DFT results

AlCuZr (space group Imma) was studied in DFT (r2SCAN) (remark: metallic, and in good metals electrons carry most of the heat), where its bulk-to-shear modulus ratio equals 1.56, its longitudinal sound velocity vL equals 6.17 km/s, its shear-wave speed cs equals 3.63 km/s, its Debye velocity equals 4.02 km/s, its Debye characteristic temperature equals 473 K and its minimal lattice thermal conductivity (k_min) equals 1.2 W/(m·K).
AgAlCu2Sc4 (space group R-3m) was studied in DFT (r2SCAN), where its L* value equals 72, its CIELAB a* equals 2, its CIELAB b* (+ yellow, − blue) equals 0.00 and its CIELAB chroma C* equals 3.